{"compound": "YCu3Ge", "space_group": "P4mm", "method": "PBEsol", "ρλ perpendicular to the c-axis [10⁻¹⁶ Ω m²]": 11.12, "ρλ along the c-axis [10⁻¹⁶ Ω m²]": 10.43, "Voigt-Reuss-Hill Poisson ratio ν_VRH": 0.315, "isotropic aggregate VP [km/s]": 4.947, "transverse wave speed cT in a polycrystalline solid [km/s]": 2.572, "elastic Debye temperature θD [K]": 340.7}
{"compound": "δ-AuSn", "method": "r2SCAN", "ρλ perpendicular to the c-axis [10⁻¹⁶ Ω m²]": 10.74, "ρλ along the c-axis [10⁻¹⁶ Ω m²]": 12.17}
{"compound": "ZnTiTa", "space_group": "P4/nmm", "method": "PBEsol", "ρλ perpendicular to the c-axis [10⁻¹⁶ Ω m²]": 8.825, "ρλ along the c-axis [10⁻¹⁶ Ω m²]": 20.95, "Voigt-Reuss-Hill Poisson ratio ν_VRH": 0.327, "isotropic aggregate VP [km/s]": 4.509, "transverse wave speed cT in a polycrystalline solid [km/s]": 2.288, "elastic Debye temperature θD [K]": 302.4}
{"compound": "NbRh2", "space_group": "P63/mmc", "method": "PBEsol", "ρλ perpendicular to the c-axis [10⁻¹⁶ Ω m²]": 15.57, "ρλ along the c-axis [10⁻¹⁶ Ω m²]": 6.343, "Voigt-Reuss-Hill Poisson ratio ν_VRH": 0.373, "isotropic aggregate VP [km/s]": 5.641, "transverse wave speed cT in a polycrystalline solid [km/s]": 2.537, "elastic Debye temperature θD [K]": 346.3}
{"compound": "Sc3Sb2Se", "space_group": "P-3m1", "method": "PBEsol", "ρλ perpendicular to the c-axis [10⁻¹⁶ Ω m²]": 19.66, "ρλ along the c-axis [10⁻¹⁶ Ω m²]": 41.58, "Voigt-Reuss-Hill Poisson ratio ν_VRH": 0.259, "isotropic aggregate VP [km/s]": 4.934, "transverse wave speed cT in a polycrystalline solid [km/s]": 2.815, "elastic Debye temperature θD [K]": 328.6}
{"compound": "TaAu3", "space_group": "P-6m2", "method": "PBEsol", "ρλ perpendicular to the c-axis [10⁻¹⁶ Ω m²]": 10.21, "ρλ along the c-axis [10⁻¹⁶ Ω m²]": 14.18, "total-energy difference E − E_P4/mmm [meV per atom]": 63.75}
{"compound": "Ca2RhLiN", "space_group": "P4/mmm", "method": "PBEsol", "ρλ perpendicular to the c-axis [10⁻¹⁶ Ω m²]": 32.89, "ρλ along the c-axis [10⁻¹⁶ Ω m²]": 7.040, "Voigt-Reuss-Hill Poisson ratio ν_VRH": 0.261, "isotropic aggregate VP [km/s]": 5.849, "transverse wave speed cT in a polycrystalline solid [km/s]": 3.328, "elastic Debye temperature θD [K]": 413.6}
{"compound": "Y2CoPdC", "space_group": "P4/mmm", "method": "PBEsol", "ρλ perpendicular to the c-axis [10⁻¹⁶ Ω m²]": 19.66, "ρλ along the c-axis [10⁻¹⁶ Ω m²]": 7.602, "Voigt-Reuss-Hill Poisson ratio ν_VRH": 0.299, "isotropic aggregate VP [km/s]": 5.467, "transverse wave speed cT in a polycrystalline solid [km/s]": 2.929, "elastic Debye temperature θD [K]": 377.5}
{"compound": "WAlN2", "space_group": "P3m1", "method": "r2SCAN", "ρλ perpendicular to the c-axis [10⁻¹⁶ Ω m²]": 15.78, "ρλ along the c-axis [10⁻¹⁶ Ω m²]": 7.872}
{"compound": "TaNbPdNi", "space_group": "P4mm", "method": "r2SCAN", "ρλ perpendicular to the c-axis [10⁻¹⁶ Ω m²]": 10.69, "ρλ along the c-axis [10⁻¹⁶ Ω m²]": 18.00}
{"compound": "SrYAu2Cu2", "space_group": "P-3m1", "method": "PBEsol", "ρλ perpendicular to the c-axis [10⁻¹⁶ Ω m²]": 10.60, "ρλ along the c-axis [10⁻¹⁶ Ω m²]": 19.27, "Voigt-Reuss-Hill Poisson ratio ν_VRH": 0.370, "isotropic aggregate VP [km/s]": 3.260, "transverse wave speed cT in a polycrystalline solid [km/s]": 1.482, "elastic Debye temperature θD [K]": 179.3}
{"compound": "Sc4HfRu", "space_group": "P4/mmm", "method": "PBEsol", "ρλ perpendicular to the c-axis [10⁻¹⁶ Ω m²]": 13.05, "ρλ along the c-axis [10⁻¹⁶ Ω m²]": 23.10, "Voigt-Reuss-Hill Poisson ratio ν_VRH": 0.291, "isotropic aggregate VP [km/s]": 4.569, "transverse wave speed cT in a polycrystalline solid [km/s]": 2.482, "elastic Debye temperature θD [K]": 298.8}
{"compound": "AgIn", "space_group": "P63/mmc", "method": "r2SCAN", "ρλ perpendicular to the c-axis [10⁻¹⁶ Ω m²]": 8.641, "ρλ along the c-axis [10⁻¹⁶ Ω m²]": 9.860}
{"compound": "CuO", "space_group": "P42/mmc", "system": "-1.2% uniaxial strain along [001]", "method": "r2SCAN", "ρλ perpendicular to the c-axis [10⁻¹⁶ Ω m²]": 16.02, "ρλ along the c-axis [10⁻¹⁶ Ω m²]": 8.067, "strain energy per atom [meV per atom]": 1.280, "uniaxial stress (tension positive) [GPa]": -3.165}
{"compound": "Mo2Ru", "space_group": "I4/mmm", "system": "in the Ta2Ru lattice", "method": "r2SCAN", "ρλ perpendicular to the c-axis [10⁻¹⁶ Ω m²]": 5.112}
{"compound": "YCdCu", "space_group": "I4mm", "system": "in the YAgCu lattice", "method": "PBEsol", "ρλ perpendicular to the c-axis [10⁻¹⁶ Ω m²]": 13.10, "ρλ along the c-axis [10⁻¹⁶ Ω m²]": 20.78}